Calculated properties

When FeAlO<sub>2</sub>(OH)<sub>2</sub> (space group Fdd2) is calculated with r2SCAN+U, the maximum local magnetic moment is 3.94 Bohr magnetons, the saturation magnetic polarisation J<sub>s</sub> is 0.00 T and the ferromagnetic stabilization energy relative to the lowest competing magnetic order is -128.1 meV per magnetic atom.
We ran r2SCAN+U+rVV10 on K<sub>3</sub>Fe<sub>8</sub>F<sub>24</sub> (potassium iron fluoride) (space group Pm-3m) and found that its maximum local magnetic moment is 4.06 Bohr magnetons, its saturation magnetic polarisation J<sub>s</sub> is 0.07 T, its abs((N_↑ − N_↓)/(N_↑ + N_↓)) at E<sub>F</sub> is 100 % and its ferromagnetic stabilization energy relative to the lowest competing magnetic order is -88 meV per magnetic atom.
When Li<sub>4</sub>CoSnO<sub>6</sub> (lithium cobalt tin oxide) (space group C2) is calculated with r2SCAN+U, the maximum local magnetic moment is 1.06 Bohr magnetons, the saturation magnetic polarisation J<sub>s</sub> is 0.00 T and the ferromagnetic stabilization energy relative to the lowest competing magnetic order is -1 meV per magnetic atom.
When YNiO<sub>3</sub> (yttrium nickel oxide) (space group R-3) is calculated with r2SCAN+U, the maximum local magnetic moment is 1.47 Bohr magnetons, the saturation magnetic polarisation J<sub>s</sub> is 0.22 T and the ferromagnetic stabilization energy relative to the lowest competing magnetic order is 27 meV per magnetic atom. Experimentally, YNiO3 (monoclinic perovskite, P21/c) has an ordered moment of 1.4 μB (for Ni, Ni2+ site of charge-disproportionated structure).
When Sc<sub>3</sub>As<sub>2</sub> (scandium arsenide) (space group R-3) is calculated with r²SCAN, the maximum local magnetic moment is 0.40 Bohr magnetons, the saturation magnetic polarisation J<sub>s</sub> is 0.12 T, the abs((N_↑ − N_↓)/(N_↑ + N_↓)) at E<sub>F</sub> is 3 % and the ferromagnetic stabilization energy relative to the lowest competing magnetic order is 7 meV per magnetic atom.
We ran r²SCAN on Mn<sub>3</sub>Al intermetallic (space group Fm-3m) and found that its maximum local magnetic moment is 3.74 Bohr magnetons, its saturation magnetic polarisation J<sub>s</sub> is 0.74 T, its abs((N_↑ − N_↓)/(N_↑ + N_↓)) at E<sub>F</sub> is 8 % and its ferromagnetic stabilization energy relative to the lowest competing magnetic order is -128 meV per magnetic atom.
We ran r2SCAN+U on CuFeF<sub>5</sub> (copper iron fluoride) (space group P-1) and found that its maximum local magnetic moment is 4.05 Bohr magnetons, its saturation magnetic polarisation J<sub>s</sub> is 0.00 T and its ferromagnetic stabilization energy relative to the lowest competing magnetic order is -28 meV per magnetic atom.
When Li<sub>2</sub>MnNiP<sub>2</sub> (lithium manganese nickel phosphide) (space group P4/nmm) is calculated with r²SCAN, the maximum local magnetic moment is 3.74 Bohr magnetons, the saturation magnetic polarisation J<sub>s</sub> is 0.00 T, the abs((N_↑ − N_↓)/(N_↑ + N_↓)) at E<sub>F</sub> is 0.0 % and the ferromagnetic stabilization energy relative to the lowest competing magnetic order is -564 meV per magnetic atom.
We ran r²SCAN on LiVO<sub>2</sub> (lithium vanadium oxide) (space group C2/m) and found that its maximum local magnetic moment is 1.41 Bohr magnetons and its saturation magnetic polarisation J<sub>s</sub> is 0.00 T.
When NbSBr (space group I-4m2) is calculated with r2SCAN+rVV10, the maximum local magnetic moment is 0.29 Bohr magnetons, the saturation magnetic polarisation J<sub>s</sub> is 0.00 T and the ferromagnetic stabilization energy relative to the lowest competing magnetic order is -2 meV per magnetic atom.
We ran r²SCAN on Li<sub>2</sub>CoSe<sub>2</sub> (lithium cobalt selenide) (space group Pmma) and found that its maximum local magnetic moment is 2.23 Bohr magnetons, its saturation magnetic polarisation J<sub>s</sub> is 0.00 T and its ferromagnetic stabilization energy relative to the lowest competing magnetic order is -172.3 meV per magnetic atom.
When O3-NaTiO2 (space group R-3m) is calculated with r²SCAN, the maximum local magnetic moment is 0.67 Bohr magnetons, the saturation magnetic polarisation J<sub>s</sub> is 0.00 T and the ferromagnetic stabilization energy relative to the lowest competing magnetic order is -2 meV per magnetic atom.
When Ca4MnO5 (space group R-3m) is calculated with r²SCAN, the maximum local magnetic moment is 4.25 Bohr magnetons, the saturation magnetic polarisation J<sub>s</sub> is 0.00 T and the ferromagnetic stabilization energy relative to the lowest competing magnetic order is -63 meV per magnetic atom.
We ran GGA-PBE on LiMnCrO<sub>4</sub> (lithium manganese chromium oxide) (space group Imma) and found that its maximum local magnetic moment is 2.42 Bohr magnetons, its saturation magnetic polarisation J<sub>s</sub> is 0.00 T and its ferromagnetic stabilization energy relative to the lowest competing magnetic order is -61 meV per magnetic atom.
We ran r²SCAN on Cr<sub>2</sub>Ru<sub>2</sub>C (chromium ruthenium carbide) (space group P-3m1) and found that its maximum local magnetic moment is 1.03 Bohr magnetons, its saturation magnetic polarisation J<sub>s</sub> is 0.00 T, its abs((N_↑ − N_↓)/(N_↑ + N_↓)) at E<sub>F</sub> is 0.0 % and its ferromagnetic stabilization energy relative to the lowest competing magnetic order is -21 meV per magnetic atom.
When Cu<sub>2</sub>MgO<sub>4</sub> (copper magnesium oxide) (space group R-3m) is calculated with r2SCAN+rVV10, the maximum local magnetic moment is 0.93 Bohr magnetons, the saturation magnetic polarisation J<sub>s</sub> is 0.00 T and the ferromagnetic stabilization energy relative to the lowest competing magnetic order is -16 meV per magnetic atom.
We ran GGA-PBE on CoFeO<sub>3</sub> (cobalt iron oxide) (space group R-3) and found that its maximum local magnetic moment is 3.37 Bohr magnetons, its saturation magnetic polarisation J<sub>s</sub> is 0.00 T and its ferromagnetic stabilization energy relative to the lowest competing magnetic order is -29 meV per magnetic atom.
When Mn3O5 (space group C2/m) is calculated with r2SCAN+U (remark: the magnetic order is undecided), the maximum local magnetic moment is 3.39 Bohr magnetons, the saturation magnetic polarisation J<sub>s</sub> is 1.41 T, the abs((N_↑ − N_↓)/(N_↑ + N_↓)) at E<sub>F</sub> is 100 % and the ferromagnetic stabilization energy relative to the lowest competing magnetic order is 0.0 meV per magnetic atom.
We ran r2SCAN+rVV10 on inverse spinel CuCo<sub>2</sub>O<sub>4</sub> (space group Imma) (remark: the magnetic order is undecided) and found that its maximum local magnetic moment is 2.34 Bohr magnetons and its saturation magnetic polarisation J<sub>s</sub> is 0.00 T.
We ran r2SCAN+U on Cr<sub>2</sub>NCl<sub>3</sub> (space group P2<sub>1</sub>/m) and found that its maximum local magnetic moment is 2.51 Bohr magnetons, its saturation magnetic polarisation J<sub>s</sub> is 0.00 T and its ferromagnetic stabilization energy relative to the lowest competing magnetic order is -125 meV per magnetic atom.
We ran r2SCAN+U on Ba<sub>6</sub>Ni<sub>5</sub>O<sub>16</sub> (barium nickel oxide) (space group Cm) (remark: the magnetic order is undecided) and found that its maximum local magnetic moment is 1.97 Bohr magnetons, its saturation magnetic polarisation J<sub>s</sub> is 0.12 T and its ferromagnetic stabilization energy relative to the lowest competing magnetic order is 0.0 meV per magnetic atom.
We ran r²SCAN on BaMn3NiP3 (space group P4/nmm) and found that its maximum local magnetic moment is 3.64 Bohr magnetons, its saturation magnetic polarisation J<sub>s</sub> is 0.00 T, its abs((N_↑ − N_↓)/(N_↑ + N_↓)) at E<sub>F</sub> is 0.0 % and its ferromagnetic stabilization energy relative to the lowest competing magnetic order is -378 meV per magnetic atom.
When Co<sub>2</sub>P<sub>3</sub>O<sub>10</sub> (space group P2<sub>1</sub>/m) is calculated with r2SCANh, the maximum local magnetic moment is 2.87 Bohr magnetons, the saturation magnetic polarisation J<sub>s</sub> is 0.00 T and the ferromagnetic stabilization energy relative to the lowest competing magnetic order is -10 meV per magnetic atom.
When TlCr<sub>2</sub>F<sub>5</sub> (thallium chromium fluoride) (space group Immm) is calculated with r2SCAN+U, the maximum local magnetic moment is 3.00 Bohr magnetons, the saturation magnetic polarisation J<sub>s</sub> is 0.00 T and the ferromagnetic stabilization energy relative to the lowest competing magnetic order is -52 meV per magnetic atom.